Computed values

formula & space group & system & method & remark & result \\
\hline
Pt$_5$CdP & P4/mmm & r2SCAN structure & LAK & - & resistivity–mean free path product for transport along a, constant-λ approximation 15.8 ×10⁻¹⁶ Ω m²; c-axis ρ₀λ figure of merit in the constant-mean-free-path approximation 16.0 ×10⁻¹⁶ Ω m²; resistivity-mean free path product ρλ in the constant-λ approximation (from the orientationally averaged conductivity) 15.9 ×10⁻¹⁶ Ω m² \\
surface reaction CH$_2$CHCH(CH$_2$)O(ads) + O(ads) → CH$_2$CH(O)CHCH(ads) + OH(ads) on Ir(111) & - & - & rev-vdW-DF2 & - & r(C···H) of the scissile bond in the transition structure 1.40 angstrom; hydrogen-oxygen distance in the activated complex (bond being formed) 1.22 angstrom; abs(ν$_{imag}$) at the TS, rigid slab 1449 1/cm; q$_{Bader}$(ads) at the TS -1.16 e; zero-point vibrational energy correction to the forward reaction barrier -0.18 eV \\
gas-phase reaction Co(guan)3 → Co(guan)2 + guan & - & guan: N,N'-diisopropyl-2-dimethylamidoguanidinato & a collision-limit estimate on r2SCAN-D4//PBE0-D3(BJ) & not checked against measurements; the functionals disagree widely; a ground state's spin is unsure & upper bound on log10(k∞/s⁻¹) at 200 °C 7.2; upper bound on log10(k∞/s⁻¹) at 300 °C 10.1; upper bound on log10(k∞/s⁻¹) at 400 °C 12.0 \\
native oxide of molybdenum, modeled as amorphous MoO$_3$ with 4.1 OH per nm² & - & reaction [C2H3O2]* + Ru(tmm)(CO)3 → [C2H3O2]Ru(tmm)(CO)2* + CO (Ru(tmm)(CO)3 = tricarbonyl(trimethylenemethane)ruthenium) at a full inhibitor layer of acetic acid (bound by AcOH + OH* → C2H3O2* + H2O; 4.1 per nm²), 1.46 nm² cell & r2SCAN+rVV10 & not checked against measurements; a structure isn't fully relaxed; from a constrained structure, not a true saddle; one patch of a glass that a learned potential made; the reference layer relaxed to a lower form & apparent activation energy relative to the separated reactants 1.22 eV; ΔE‡ (from the adsorbed state) 1.83 eV \\
O$_3$ on an a-Al$_2$O$_3$ surface with an OH density of 7.2 nm⁻² & - & coverage 0.90 per nm², intact & r2SCAN+rVV10 & one small patch, and a learned potential made the glass; the surface is metastable, as it has a lower form & smallest H-acceptor separation among surface-donated O-H···O hydrogen bonds 2.01 angstrom; largest change in O-O bond length on adsorption 0.010 angstrom \\
ZrH⁻ + Cl dissociation channel of electron attachment to an isolated ZrHCl molecule & - & - & PBE0-D3(BJ)//ωB97X-D3(BJ) & not checked against measurements & thermochemical threshold at 0 K 4.53 eV \\
zinc-blende SiGe & F-43m & interstitial H, an ordered alloy, net spin 1 μB at charge 0 and 0 μB at charge -1 & DD-r2SCAN & one charge is never the lowest (negative U); such values missed their lab check & E$_{em}$^vert (e⁻ capture, initial q = 0) 0.79 eV; vertical electron photoionization energy of the defect in charge state -1 1.00 eV; vertical PL energy, valence band hole captured by the defect at q = -1 0.09 eV; vertical valence-band-to-defect transition energy, initial charge 0 0.31 eV \\
a free-standing (100) film of 2 cation layers cut from polar orthorhombic (Pca21) ZrO2 & - & polar axis c, with 2 × (O replaced by 2 F) on each face per 26 Å² cell & HSE06 on r2SCAN+rVV10 geometries & not checked against measurements; rough, as the bare film leaves this phase & reaction energy relative to the bare film per O replaced by 2 F, consuming HF and releasing H$_2$O (negative if favorable) -1.855 eV \\
In-Ga-Zn oxide (amorphous, 2:1:1 metal atomic ratio) & - & O atom (bonded to 3 In; 2.98 Å from the defect) at an O vacancy holding one H (charge +1; as H on metal; the missing O was bonded to 1 In, 1 Ga and 1 Zn; nearest metals Ga at 1.7 Å, Zn at 2.1 Å, In at 2.1 Å, In at 3.6 Å and In at 3.8 Å) & r2SCAN & such values missed their lab check; a learned potential made the glass & C_Q(¹⁷O) 5.22 MHz; η$_Q$ 0.16 \\
gas-phase reaction WO(OtBu)4 → WO(OtBu)3 + OtBu & - & - & r2SCAN-D4//PBE0-D3(BJ) & not checked against measurements & BDE_298 351.4 kJ mol⁻¹ \\
gaseous SnCl3(OSiMe3) & - & name: trichloro(trimethylsiloxo)tin & ωB97X-D3(BJ) & - & Sn–Cl distance (center to ligand) 2.283 angstrom; Sn–O distance 1.905 angstrom; Cl–Sn–Cl valence angle 109 °; smallest angle subtended at tin by its chlorine and oxygen neighbours 108 °; maximum Cl-Sn-O angle 111 ° \\
In-Ga-Zn oxide (amorphous, 5:1:3 metal atomic ratio) & - & O atom (neighbours Zn at 1.90 Å (which has 5 O), In at 2.02 Å (5 O), In at 2.14 Å (6 O)), defect-free, quenched sample 4, 1 eV broadening, energy scale calibrated to ZnO's measured peak & r2SCAN with a full core hole & not checked against measurements; a learned potential made the glass & O K-edge σ$_{abs}$ at peak 1 of 4 0.49 Mb; σ$_{peak}$ (O K-edge, 2nd of 4 peaks) 0.78 Mb; O K-edge absorption cross section at the 3rd of 4 peaks 0.76 Mb; O K-edge absorption cross section at the 4th of 4 peaks 0.44 Mb \\